compound  symmetry  case  functional  remark  energy of substitution [eV]
InNi$_{4}$Zr  No. 216  Ga dopant on an In site (Ga$_{In}$), substitution level 1/4  HSE06  -  -0.24
ScRhGa5  P4/mmm  Pd substituting for Rh, 1 in 4  r2SCAN+rVV10  -  0.55
Ga$_{4}$NPAs$_{2}$  No. 38  Si dopant on an As site (Si$_{As}$), substitution level 1/8  r2SCAN+rVV10  -  1.56
Mg2Hf2Ti  I4/mmm  Cu substituting for Mg, 1 in 10  r2SCAN  -  0.29
NiRuW$_{2}$  No. 123  Cu dopant on a Ru site (Cu$_{Ru}$), substitution level 1/8  r2SCAN  -  0.94
PtK$_{3}$H$_{5}$  No. 127  Fe dopant on a Pt site (Fe$_{Pt}$), substitution level 1/4  HSE06  doubtful: it includes the strain energy of another functional's geometry  2.75
PdTa  No. 129  As dopant on a Ta site (As$_{Ta}$), substitution level 1/16  MS-PBEl  doubtful: it includes the strain energy of another functional's geometry  0.37
SnGe$_{4}$Si  No. 6  Pb dopant on a Sn site (Pb$_{Sn}$) (next to 3 Ge and 1 Si), substitution level 1/4  rev-vdW-DF2  doubtful: it includes the strain energy of another functional's geometry  0.62